Calculated properties

We ran DFT-PBE on Cs2SrPbF6 [Fm-3m] and found that its harmonic mean of the directional hole effective masses is 1.199 m_e, its G_Hill is 17.30 GPa, its modulus of elasticity (Hill average) is 45.17 GPa, its highest Gamma-point phonon wavenumber of the calculated cell is 412.8 1/cm, its ν (Hill average) is 0.306 and its speed of sound (longitudinal, polycrystalline) is 3.565 km s⁻¹.
We ran DFT-PBEsol on a 2D sheet of Hf₄TeS₇ and found that its harmonic mean of the directional hole effective masses is 0.214 m_e.
When Cs3BrI2 [Cmmm] is calculated with PBE+D3(BJ), the harmonic mean of the directional hole effective masses is 0.904 m_e.
When Cs₃Mg₃Br₅Cl₄ [P1̄] is calculated with DFT-r2SCAN, the harmonic mean of the directional hole effective masses is 1.367 m_e and the formation energy referenced to the R3̄m phases of CsMgCl₃ and CsMgBr₃ is 4.656 meV atom⁻¹.
We ran rev-vdW-DF2 on Li₆SbAs [Amm2] and found that its harmonic mean of the directional hole effective masses is 0.455 m_e.
When SnGeSiN₄ [P2₁/m] is calculated with DFT (LDA), the harmonic mean of the directional hole effective masses is 1.658 m_e, the G_Hill is 61.47 GPa, the modulus of elasticity (Hill average) is 166.2 GPa, the ν (Hill average) is 0.351 and the empirically predicted hardness HV is 9.283 GPa.
We ran DFT (LDA) on GeSb₂Se₂Te₂ [R3m] and found that its harmonic mean of the directional hole effective masses is 0.276 m_e.
We ran DFT-PBE on Ga2Al2SbAs3 [Cm] and found that its harmonic mean of the directional hole effective masses is 0.113 m_e and its formation energy referenced to the Cm phases of GaAlSb₂ and GaAlAs₂ is 12.48 meV atom⁻¹.
When Sn₄SiGe₃O₁₆ [Pmm2] is calculated with DFT (LDA), the harmonic mean of the directional hole effective masses is 1.441 m_e.
When Al₂ScGaO₆ [Cm] is calculated with DFT-PBE (remark: doubtful), the harmonic mean of the directional hole effective masses is 2.815 m_e.
When Zn2SiO4 [Pbam] is calculated with r2SCAN+D3(BJ), the harmonic mean of the directional hole effective masses is 1.179 m_e.
We ran r2SCAN+D3(BJ)-ATM on Sc₃In₄GaBAl₃N₁₂ [P3] and found that its harmonic mean of the directional hole effective masses is 0.763 m_e and its formation energy referenced to the P31m phases of Sc₃Ga₅BAl₃N₁₂ and Sc₃In₅BAl₃N₁₂ is -6.237 meV atom⁻¹.
When CdBi₂O₆ [Pmn2₁] is calculated with DFT-r2SCAN, the harmonic mean of the directional hole effective masses is 2.467 m_e and the highest Gamma-point phonon wavenumber of the calculated cell is 647.2 1/cm.
When MgCd₂ZnO₄ [Amm2] is calculated with r2SCAN+rVV10, the harmonic mean of the directional hole effective masses is 0.525 m_e, the G_Hill is 20.47 GPa, the modulus of elasticity (Hill average) is 57.95 GPa, the ν (Hill average) is 0.415, the speed of sound (longitudinal, polycrystalline) is 5.089 km s⁻¹ and the transverse elastic wave velocity in the polycrystal is 1.937 km s⁻¹.
When a 2D sheet of HfSSe [P2/m] (1L) is calculated with GLLB-SC, the harmonic mean of the directional hole effective masses is 0.228 m_e.
We ran PBE+D3(BJ) on P-gold(I) bromide and found that its harmonic mean of the directional hole effective masses is 0.690 m_e.
We ran DFT-PBE on Lu₃GaO₆ [R3̄] and found that its harmonic mean of the directional hole effective masses is 1.973 m_e.
When SiAsPO₇ [P2₁] is calculated with DFT-PBEsol, the harmonic mean of the directional hole effective masses is 2.362 m_e and the formation energy referenced to the P21/c phases of SiP₂O₇ and SiAs₂O₇ is 6.656 meV atom⁻¹.
When Al₂AsP [P2₁/m] is calculated with DFT-PBE, the harmonic mean of the directional hole effective masses is 0.272 m_e, the G_Hill is 38.88 GPa, the modulus of elasticity (Hill average) is 97.66 GPa, the highest Gamma-point phonon wavenumber of the calculated cell is 414.2 1/cm, the formation energy referenced to the R3̄m phases of AlP and AlAs is 10.37 meV atom⁻¹ and the ν (Hill average) is 0.256.
When ScAlMgO₄ [R3m] is calculated with LAK, the harmonic mean of the directional hole effective masses is 2.141 m_e.
We ran DFT-r2SCAN on lithium sodium carbonate (NaLiCO₃) [C2/m] (remark: doubtful) and found that its harmonic mean of the directional hole effective masses is 2.456 m_e.
We ran DFT-PBEsol on Al₃GaN₄ [Cm] and found that its harmonic mean of the directional hole effective masses is 0.644 m_e.
We ran WC on Mg2CdZnS4 [Pm] and found that its harmonic mean of the directional hole effective masses is 0.639 m_e.
When a 2D sheet of W₂SSe₃ [Pmc2₁] (1L) is calculated with r2SCAN+D3(BJ), the harmonic mean of the directional hole effective masses is 0.423 m_e.